| formula | case | method | remark | transition-state destabilisation relative to the clean surface, both energies referenced to the gas (positive = less stable) [eV] |
|---|---|---|---|---|
| adsorbed SiH$_{4}$ reacting with adsorbed I to give adsorbed SiH$_{3}$ plus adsorbed HI on the Si-terminated (10$\bar{1}$2) surface of NbSi$_{2}$ precovered with 5.2 I per nm² | 1.53 nm² of surface per periodic cell | optB88-vdW//rev-vdW-DF2 | the same calculation in rev-vdW-DF2 missed its lab check on clean surfaces' barriers; the barrier may be too high, as the path starts above the reactants' lowest state; the layer rearranges into a higher form than its reference, and a lower one may exist | 1.28 |
| reaction RhCp(CO)2* → Rh(CO)2* + (Cp)* on Rh(211) precovered with 7.3 CO per nm² | 1.78 nm² of surface per periodic cell | r²SCAN+rVV10//rev-vdW-DF2 | the same calculation in rev-vdW-DF2 missed its lab check on clean surfaces' barriers; the barrier may be too high, as the path starts above the reactants' lowest state; the slab's lower magnetic state isn't used; the clean surface's value is doubtful | 1.66 |
| Ir(CH$_{2}$CHCH$_{2}$)$_{3}$* → Ir(CH$_{2}$CHCH$_{2}$)$_{2}$(CH$_{2}$CHCH)* + H* on Ir(111) precovered with 3.1 CH$_{2}$CHCH$_{2}$/nm² | 1.61 nm² of surface per periodic cell | r²SCAN+rVV10//rev-vdW-DF2 | the same calculation in rev-vdW-DF2 missed its lab check on clean surfaces' barriers; the barrier may be far too high, as the path may not begin at the reactant's lowest pose; the clean surface was searched harder than the layer; it binds differently on the clean surface | 0.89 |
| CH$_{3}$OH(ads) → CH$_{3}$(ads) + OH(ads) on ethylbenzene-precovered Mo(110) (1.7 PhEt per nm²) | 1.75 nm² cell, PhEt: ethylbenzene | rev-vdW-DF2 | this method missed its lab check on clean surfaces' barriers; the search may have missed a lower arrangement of the layer; the clean surface's cell may differ in width | 0.23 |
| the reaction NiCp2* → Ni(Cp)* + (Cp)* on Ni/Si-terminated NiSi(111) precovered with 1.3 (Cp) per nm² | 1.54 nm² cell | r²SCAN+rVV10//rev-vdW-DF2 | the same calculation in rev-vdW-DF2 missed its lab check on clean surfaces' barriers; the saddle is mainly another motion than the bond's breaking; the clean surface's value is doubtful | 0.01 |
| the reaction WOF4* → WF4* + O* on Si-terminated tetragonal WSi2(112) precovered with 5.6 I per nm² | 1.24 nm² cell | r²SCAN+rVV10//rev-vdW-DF2 | the same calculation in rev-vdW-DF2 missed its lab check on clean surfaces' barriers; the layer has a lower arrangement that the search missed; the surface itself rearranges; the layer rearranges into a higher form than its reference, and a lower one may exist; may include a further rebuilding of the surface; DFT didn't follow the whole path; it binds differently on the clean surface; the clean surface's value is doubtful | 1.30 |
| reaction CH3OH* → CH3* + OH* on Ru(0001) precovered with 2.9 tmm per nm² | 1.02 nm² cell, tmm: trimethylenemethane | r²SCAN+rVV10//rev-vdW-DF2 | the same calculation in rev-vdW-DF2 missed its lab check on clean surfaces' barriers; a lower path, on which other bonds change too, may exist; only an estimate, as no saddle converged; it binds differently on the clean surface | 0.63 |
| the reaction Ni(acac)2* → Ni(acac)* + acac* on Al/Ni-terminated NiAl(110) precovered with 11.0 H per nm² | 1.64 nm² cell, acac: acetylacetonate | RPBE//rev-vdW-DF2 | the saddle has no imaginary mode on a rigid slab; DFT didn't follow the whole path; the saddle is mainly another motion than the bond's breaking; the clean surface's value is doubtful; it binds differently on the clean surface | 0.27 |
| the reaction H2* + I* → HI* + H* on Al-terminated Al3Ti(110) precovered with 6.4 I per nm² | 1.4 nm² cell | optB88-vdW//rev-vdW-DF2 | the same calculation in rev-vdW-DF2 missed its lab check on clean surfaces' barriers; the layer has a lower arrangement that the search missed; the surface itself rearranges; the clean surface was searched harder than the layer; a reactant or product has no intact minimum | 0.31 |
| the reaction SiH3N(CH3)2* → N(CH3)2* + SiH3* on Si-terminated tetragonal MoSi2(112) precovered with 4.0 N(CH3)2 per nm² | 1.24 nm² cell | r²SCAN+rVV10//rev-vdW-DF2 | the same calculation in rev-vdW-DF2 missed its lab check on clean surfaces' barriers; the surface itself rearranges; DFT didn't follow the whole path; it binds differently on the clean surface | 2.03 |
| reaction AlH3(N(CH3)3)* → AlH3* + N(CH3)3* on Al/Sc-terminated Al3Sc(111) precovered with 2.5 (MeCp) per nm² | 2.03 nm² of surface per periodic cell | rev-vdW-DF2 | this method missed its lab check on clean surfaces' barriers; the surface itself rearranges; the layer rearranges into a higher form than its reference, and a lower one may exist; may include a further rebuilding of the surface; it binds differently on the clean surface; the clean surface's cell may differ in width | 0.53 |
| dissociation of adsorbed SiH$_{3}$Cl into adsorbed SiH$_{2}$Cl and H on the O-covered, Si-terminated Mo$_{3}$Si(110) surface (17.0 O nm⁻²) | 1.35 nm² of surface per periodic cell | RPBE//rev-vdW-DF2 | the layer has a lower arrangement that the search missed; the surface itself rearranges; counts from the reactant's rearranged layer; the top may be too high, as its layer is in a higher form than the reactant's; the search may have missed a lower arrangement of the layer; may include a further rebuilding of the surface; only an estimate, as no saddle converged; it binds differently on the clean surface | 5.63 |
| reaction Co(iPr-dad)2* → Co(CH3CH(CH3)NCHCNCH(CH3)CH3)(iPr-dad)* + H* on Co/Si-terminated CoSi(100) precovered with 3.8 I per nm² | 1.56 nm² cell, iPr-dad: 1,4-diisopropyl-1,4-diazabutadiene | r²SCAN+rVV10//rev-vdW-DF2 | the same calculation in rev-vdW-DF2 missed its lab check on clean surfaces' barriers; the energy of spin polarization is rev-vdW-DF2's; the search may have missed a lower arrangement of the layer; the slab's lower magnetic state isn't used; it binds differently on the clean surface | -0.11 |
| reaction Ti(CH$_{3}$CH(CH$_{3}$)O)4* → Ti(CH$_{3}$CH(CH$_{3}$)O)3* + CH$_{3}$CH(CH$_{3}$)O* on Si-terminated C54-TiSi$_{2}$(111) precovered with 13.2 H per nm² | 1.82 nm² of surface per periodic cell | optB88-vdW//rev-vdW-DF2 | the same calculation in rev-vdW-DF2 missed its lab check on clean surfaces' barriers; the layer has a lower arrangement that the search missed; the saddle has no imaginary mode on a rigid slab; the surface itself rearranges; the search may have missed a lower arrangement of the layer; may include a further rebuilding of the surface; it binds differently on the clean surface | -0.13 |